Computed values

## diamond-cubic germanium, gold interstitial (Auᵢ), in the q = +1 charge state
GGA-PBEsol results
remark: the host's gap nearly or wholly closes in this functional; rough, as an atom is too loosely held to be harmonic; sensitive to a small gap between the defect's levels
stretching force constant between Au and Ge (the 6 nearest Ge): 4.4 eV/Å²